{"compound": "a-GaZnO (Ga:Zn = 1:1)", "system": "O atom (bonded to 1 Ga and 3 Zn at 1.87 to 2.07 Å), defect-free, quenched sample 7", "method": "r2SCAN with semicore states", "remark": "such values missed their lab check; a learned potential made the glass", "C_Q (e²qQ/h) of ¹⁷O [MHz]": 3.12}
{"compound": "a-InGaO (In:Ga = 1:5)", "system": "O atom (bonded to 1 In and 2 Ga; 2.94 Å from the defect) at an O vacancy (charge +2; the missing O was bonded to 1 In and 2 Ga; nearest metals Ga at 2.2 Å, Ga at 2.4 Å, Ga at 2.8 Å, Ga at 2.8 Å and In at 2.9 Å)", "method": "LAK on r2SCAN geometries", "remark": "such values missed their lab check; a learned potential made the glass", "C_Q (e²qQ/h) of ¹⁷O [MHz]": 6.65}
{"compound": "a-InGaO (In:Ga = 2:1)", "system": "O atom (bonded to 2 In and 1 Ga; 3.09 Å from the defect) at interstitial H (charge -1; as H on metal; nearest metals In at 1.8 Å, In at 2.0 Å, In at 3.0 Å, In at 3.4 Å and Ga at 3.5 Å)", "method": "LAK on r2SCAN geometries", "remark": "such values missed their lab check; a learned potential made the glass; usually not the lowest form at this charge; includes a lasting rearrangement of the glass", "C_Q (e²qQ/h) of ¹⁷O [MHz]": 4.95}
{"compound": "amorphous In-Zn oxide (In:Zn = 2:1)", "system": "O atom (bonded to 2 In and 1 Zn; 3.24 Å from the defect) at an O vacancy holding two H (charge 0; as two H on metals; the missing O was bonded to 2 In and 2 Zn; nearest metals Zn at 2.1 Å, In at 2.3 Å, In at 2.5 Å, In at 3.0 Å and Zn at 3.3 Å)", "method": "HSE06 on r2SCAN geometries", "remark": "such values missed their lab check; a learned potential made the glass; includes a lasting rearrangement of the glass", "C_Q (e²qQ/h) of ¹⁷O [MHz]": 6.06}
{"compound": "low-density amorphous structure of InGaZnO4 at 5.24 grams per cubic centimetre", "system": "O atom (of a hydroxyl; neighbours Ga at 1.94 Å (which has 5 O), In at 2.31 Å (6 O); H at 0.968 Å; 0.97 Å from the defect) at interstitial H (charge +1; as a hydroxyl; nearest metals Ga at 2.4 Å, Ga at 2.6 Å, In at 2.8 Å, In at 3.1 Å and Zn at 3.3 Å)", "method": "LAK on r2SCAN geometries", "remark": "such values missed their lab check; a learned potential made the glass; includes a lasting rearrangement of the glass", "C_Q (e²qQ/h) of ¹⁷O [MHz]": -7.02, "electric field gradient asymmetry parameter": 0.77}
{"compound": "amorphous In-Ga-Zn-O (In:Ga:Zn = 4:1:1)", "system": "O atom (bonded to 2 In and 2 Zn; 2.85 Å from the defect) at an O vacancy with one H 2.6 Å away (charge -1; as H on metal; the missing O was bonded to 3 In and 1 Zn; the metals nearest to the vacant site are Ga at 1.7 Å, In at 1.7 Å, In at 2.5 Å, In at 2.9 Å and Zn at 3.2 Å)", "method": "r²SCAN", "remark": "such values missed their lab check; a learned potential made the glass; metals trap two of the electrons, and in HSE06 such forms are almost never as stable as charge +1", "C_Q (e²qQ/h) of ¹⁷O [MHz]": 1.91, "electric field gradient asymmetry parameter": 0.63}
{"compound": "amorphous In-Ga-Zn-O (In:Ga:Zn = 2:1:3)", "system": "O atom (bonded to 2 In and 2 Zn; 3.28 Å from the defect) at an O vacancy holding two H (charge +2; as one H on metal and a hydroxyl; the missing O was bonded to 3 In and 1 Zn; nearest metals In at 2.1 Å, In at 2.1 Å, Zn at 2.5 Å, In at 2.6 Å and Zn at 3.2 Å)", "method": "LAK on r2SCAN geometries", "remark": "such values missed their lab check; a learned potential made the glass", "C_Q (e²qQ/h) of ¹⁷O [MHz]": -3.19}
{"compound": "amorphous In-Ga-Zn-O (In:Ga:Zn = 1:3:6)", "system": "O atom (bonded to 2 Ga and 1 Zn at 1.82 to 1.97 Å), defect-free, quenched sample 6", "method": "LAK on r2SCAN geometries", "remark": "such values missed their lab check; a learned potential made the glass", "C_Q (e²qQ/h) of ¹⁷O [MHz]": 3.97}
{"compound": "a-InZnO (In:Zn = 5:1)", "system": "O atom (neighbours In at 2.11 Å (which has 5 O), In at 2.23 Å (5 O), In at 2.30 Å (6 O), In at 2.31 Å (6 O); 2.41 Å from the defect) at interstitial H (charge -1; as H on metal; nearest metals In at 1.9 Å, In at 2.0 Å, In at 2.8 Å, Zn at 3.0 Å and In at 3.2 Å)", "method": "LAK on r2SCAN geometries", "remark": "such values missed their lab check; a learned potential made the glass; usually not the lowest form at this charge; includes a lasting rearrangement of the glass", "C_Q (e²qQ/h) of ¹⁷O [MHz]": -4.06, "electric field gradient asymmetry parameter": 0.44}
{"compound": "In2O3 in the amorphous phase", "system": "O atom (bonded to 4 In at 2.10 to 2.27 Å), defect-free, quenched sample 5", "method": "LAK on r2SCAN geometries", "remark": "such values missed their lab check; a learned potential made the glass", "C_Q (e²qQ/h) of ¹⁷O [MHz]": 2.60}
{"compound": "a-GaZnO (Ga:Zn = 2:1)", "system": "O atom (bonded to 2 Ga and 2 Zn; 3.68 Å from the defect) at interstitial H (charge -1; as a hydroxyl; nearest metals Ga at 2.3 Å, Zn at 2.4 Å, Ga at 2.5 Å, Ga at 2.5 Å and Zn at 2.7 Å)", "method": "r²SCAN", "remark": "such values missed their lab check; a learned potential made the glass; metals trap two of the electrons; includes a lasting rearrangement of the glass", "C_Q (e²qQ/h) of ¹⁷O [MHz]": 2.96, "electric field gradient asymmetry parameter": 0.71}
{"compound": "amorphous In-Ga-Zn-O (In:Ga:Zn = 10:1:1)", "system": "O atom (bonded to 3 In and 1 Zn; 3.42 Å from the defect) at an O vacancy (charge 0; the missing O was bonded to 3 In; nearest metals In at 2.1 Å, In at 2.2 Å, In at 2.8 Å, In at 3.6 Å and In at 3.6 Å)", "method": "r²SCAN", "remark": "such values missed their lab check; a learned potential made the glass; it may ionize in a larger cell; includes a lasting rearrangement of the glass", "C_Q (e²qQ/h) of ¹⁷O [MHz]": 2.85, "electric field gradient asymmetry parameter": 0.58}
{"compound": "amorphous Ga-Zn oxide (Ga:Zn = 1:5)", "system": "O atom (bonded to 4 Zn; 3.91 Å from the defect) at interstitial H (charge +1; as a hydroxyl; nearest metals Zn at 2.4 Å, Ga at 2.5 Å, Zn at 2.6 Å, Zn at 2.6 Å and Zn at 2.8 Å)", "method": "HSE06 on r2SCAN geometries", "remark": "such values missed their lab check; a learned potential made the glass; includes a lasting rearrangement of the glass; the sign means little, as η is near 1", "C_Q (e²qQ/h) of ¹⁷O [MHz]": -2.42}
{"compound": "a-InZnO (In:Zn = 1:3)", "system": "O atom (bonded to 1 In and 2 Zn at 1.97 to 2.10 Å), defect-free, quenched sample 5", "method": "LAK on r2SCAN geometries", "remark": "such values missed their lab check; a learned potential made the glass; the sign means little, as η is near 1", "C_Q (e²qQ/h) of ¹⁷O [MHz]": 1.95}
{"compound": "amorphous In-Ga-Zn-O (In:Ga:Zn = 2:3:1)", "system": "O atom (bonded to 3 Ga at 1.83 to 1.94 Å), defect-free, quenched sample 4", "method": "r2SCAN with semicore states", "remark": "such values missed their lab check; a learned potential made the glass", "C_Q (e²qQ/h) of ¹⁷O [MHz]": 5.67}
{"compound": "a-InGaO (In:Ga = 1:2)", "system": "O atom (bonded to 4 In at 2.12 to 2.23 Å), defect-free, quenched sample 4", "method": "r2SCAN with semicore states", "remark": "such values missed their lab check; a learned potential made the glass", "C_Q (e²qQ/h) of ¹⁷O [MHz]": 2.13}
{"compound": "amorphous In-Ga-Zn oxide (In:Ga:Zn = 3:1:1)", "system": "O atom (bonded to 3 In at 2.09 to 2.19 Å), defect-free, quenched sample 6", "method": "r2SCAN with semicore states", "remark": "such values missed their lab check; a learned potential made the glass", "C_Q (e²qQ/h) of ¹⁷O [MHz]": 4.20}
{"compound": "amorphous Ga-Zn oxide (Ga:Zn = 5:1)", "system": "O atom (neighbours Ga at 1.87 Å (which has 4 O), Ga at 1.88 Å (5 O), Ga at 1.89 Å (4 O); 2.45 Å from the defect) at an O vacancy (charge 0; the missing O was bonded to 2 Ga and 1 Zn; nearest metals Ga at 1.3 Å, Zn at 1.8 Å, Ga at 2.4 Å, Ga at 2.9 Å and Zn at 3.5 Å)", "method": "HSE06 on r2SCAN geometries", "remark": "such values missed their lab check; a learned potential made the glass", "C_Q (e²qQ/h) of ¹⁷O [MHz]": 5.17, "electric field gradient asymmetry parameter": 0.52}
{"compound": "amorphous In-Ga-Zn-O (In:Ga:Zn = 1:1:2)", "system": "O atom (bonded to 2 In and 1 Zn; to 3 In and 1 Zn without the defect; 2.65 Å from the defect) at two interstitial H from a split H2 (charge 0; as one H on metal and a hydroxyl; the metals nearest to either H are Zn at 1.6 Å, Zn at 2.5 Å, In at 2.6 Å, In at 2.6 Å and In at 2.8 Å)", "method": "r²SCAN", "remark": "such values missed their lab check; a learned potential made the glass", "C_Q (e²qQ/h) of ¹⁷O [MHz]": 4.19, "electric field gradient asymmetry parameter": 0.46}
{"compound": "amorphous In-Ga-Zn-O (In:Ga:Zn = 1:4:1)", "system": "O atom (bonded to 1 In, 1 Ga and 1 Zn; 2.74 Å from the defect) at an O vacancy holding one H (charge +1; as H on metal; the missing O was bonded to 1 In, 1 Ga and 1 Zn; nearest metals Ga at 1.9 Å, In at 2.1 Å, Zn at 2.2 Å, Ga at 3.5 Å and Zn at 3.6 Å)", "method": "r²SCAN", "remark": "such values missed their lab check; a learned potential made the glass", "C_Q (e²qQ/h) of ¹⁷O [MHz]": 4.88, "electric field gradient asymmetry parameter": 0.66}
{"compound": "a-InGaO (In:Ga = 1:1)", "system": "O atom (bonded to 3 Ga; 3.17 Å from the defect) at an O vacancy (charge 0; the missing O was bonded to 3 In and 1 Ga; nearest metals Ga at 1.5 Å, In at 2.0 Å, In at 2.4 Å, In at 2.5 Å and Ga at 3.5 Å)", "method": "LAK on r2SCAN geometries", "remark": "such values missed their lab check; a learned potential made the glass", "C_Q (e²qQ/h) of ¹⁷O [MHz]": 3.73}
{"compound": "amorphous In-Ga oxide (In:Ga = 3:1)", "system": "O atom (bonded to 2 In and 1 Ga; 3.39 Å from the defect) at an O vacancy (charge +2; the missing O was bonded to 2 In and 2 Ga; nearest metals Ga at 2.3 Å, In at 2.3 Å, Ga at 2.4 Å, In at 2.6 Å and Ga at 3.4 Å)", "method": "LAK on r2SCAN geometries", "remark": "such values missed their lab check; a learned potential made the glass; includes a lasting rearrangement of the glass", "C_Q (e²qQ/h) of ¹⁷O [MHz]": 5.81}
{"compound": "amorphous In-Ga-Zn-O (In:Ga:Zn = 3:2:1)", "system": "O atom (bonded to 2 In and 2 Ga; 3.28 Å from the defect) at interstitial H (charge -1; as a hydroxyl; nearest metals Ga at 2.5 Å, Ga at 2.6 Å, Ga at 2.6 Å, In at 2.8 Å and In at 2.8 Å)", "method": "LAK on r2SCAN geometries", "remark": "such values missed their lab check; a learned potential made the glass; it may ionize in a larger cell; metals trap two of the electrons, and in HSE06 such forms are almost never as stable as charge +1; includes a lasting rearrangement of the glass", "C_Q (e²qQ/h) of ¹⁷O [MHz]": 2.66}
{"compound": "amorphous In-Ga-Zn-O (In:Ga:Zn = 5:1:3)", "system": "O atom (bonded to 2 In, 1 Ga and 1 Zn at 1.86 to 2.29 Å), defect-free, quenched sample 6", "method": "LAK on r2SCAN geometries", "remark": "such values missed their lab check; a learned potential made the glass; the sign means little, as η is near 1", "C_Q (e²qQ/h) of ¹⁷O [MHz]": -2.68}
{"compound": "amorphous In-Ga-Zn-O (In:Ga:Zn = 1:3:2)", "system": "O atom (bonded to 1 In and 2 Zn; 3.25 Å from the defect) at interstitial H (charge -1; as H on metal; nearest metals Ga at 1.8 Å, In at 2.1 Å, Ga at 2.5 Å, Zn at 2.6 Å and Ga at 2.6 Å)", "method": "HSE06 on r2SCAN geometries", "remark": "such values missed their lab check; a learned potential made the glass; usually not the lowest form at this charge", "C_Q (e²qQ/h) of ¹⁷O [MHz]": 4.89}
{"compound": "a-GaZnO (Ga:Zn = 1:2)", "system": "O atom (bonded to 1 Ga and 2 Zn; 2.71 Å from the defect) at an O vacancy holding one H (charge -1; as H on metal; the missing O was bonded to 4 Zn; nearest metals Zn at 1.8 Å, Zn at 1.8 Å, Zn at 2.0 Å, Zn at 2.2 Å and Ga at 3.1 Å)", "method": "r²SCAN", "remark": "such values missed their lab check; a learned potential made the glass; it may ionize in a larger cell; metals trap two of the electrons, and in HSE06 such forms are almost never as stable as charge +1; the sign means little, as η is near 1", "C_Q (e²qQ/h) of ¹⁷O [MHz]": 4.80, "electric field gradient asymmetry parameter": 0.96}
{"compound": "amorphous In-Zn oxide (In:Zn = 1:2)", "system": "O atom (bonded to 2 In and 2 Zn at 1.93 to 2.25 Å), defect-free, quenched sample 3", "method": "r2SCAN with semicore states", "remark": "such values missed their lab check; a learned potential made the glass", "C_Q (e²qQ/h) of ¹⁷O [MHz]": -1.52}
{"compound": "amorphous In-Ga-Zn-O (In:Ga:Zn = 1:2:1)", "system": "O atom (bonded to 3 In and 1 Ga; 3.16 Å from the defect) at interstitial H (charge +1; as a hydroxyl; nearest metals Zn at 2.3 Å, In at 2.4 Å, Ga at 2.6 Å, In at 2.6 Å and Ga at 2.8 Å)", "method": "LAK on r2SCAN geometries", "remark": "such values missed their lab check; a learned potential made the glass", "C_Q (e²qQ/h) of ¹⁷O [MHz]": -2.06}
{"compound": "amorphous In-Ga-Zn oxide (In:Ga:Zn = 4:2:3)", "system": "O atom (bonded to 3 In; 3.66 Å from the defect) at an O vacancy with one H 2.7 Å away (charge -1; as H on metal; the missing O was bonded to 1 In, 1 Ga and 1 Zn; the metals nearest to the vacant site are Zn at 1.8 Å, In at 1.8 Å, In at 2.8 Å, In at 2.9 Å and Ga at 3.1 Å)", "method": "HSE06 on r2SCAN geometries", "remark": "such values missed their lab check; a learned potential made the glass; metals trap two of the electrons, and in HSE06 such forms are almost never as stable as charge +1; the sign means little, as η is near 1", "C_Q (e²qQ/h) of ¹⁷O [MHz]": -4.28}
{"compound": "amorphous In-Ga-Zn-O (In:Ga:Zn = 2:1:2)", "system": "O atom (of a hydroxyl; neighbours Zn at 2.07 Å (which has 4 O), In at 2.27 Å (6 O), In at 2.37 Å (6 O); H at 0.970 Å; 0.97 Å from the defect) at interstitial H (charge +1; as a hydroxyl; nearest metals Zn at 2.4 Å, In at 2.7 Å, In at 2.7 Å, In at 2.8 Å and Zn at 2.9 Å)", "method": "HSE06 on r2SCAN geometries", "remark": "such values missed their lab check; a learned potential made the glass", "C_Q (e²qQ/h) of ¹⁷O [MHz]": -5.89, "electric field gradient asymmetry parameter": 0.42}
{"compound": "amorphous In-Ga-Zn-O (In:Ga:Zn = 5:1:6)", "system": "O atom (bonded to 2 In and 3 Zn; to 2 In and 4 Zn without the defect; 2.41 Å from the defect) at an O vacancy (charge +2; the missing O was bonded to 2 In and 2 Zn; nearest metals Zn at 2.1 Å, In at 2.2 Å, In at 2.3 Å, Zn at 2.4 Å and Zn at 3.2 Å)", "method": "LAK on r2SCAN geometries", "remark": "such values missed their lab check; a learned potential made the glass", "C_Q (e²qQ/h) of ¹⁷O [MHz]": -2.70}
{"compound": "a-InZnO (In:Zn = 1:1)", "system": "O atom (bonded to 2 In and 2 Zn; 3.68 Å from the defect) at an O vacancy (charge +2; the missing O was bonded to 1 In and 3 Zn; nearest metals In at 1.9 Å, Zn at 2.2 Å, Zn at 2.6 Å, Zn at 3.0 Å and Zn at 3.3 Å)", "method": "LAK on r2SCAN geometries", "remark": "such values missed their lab check; a learned potential made the glass; includes a lasting rearrangement of the glass", "C_Q (e²qQ/h) of ¹⁷O [MHz]": -1.45}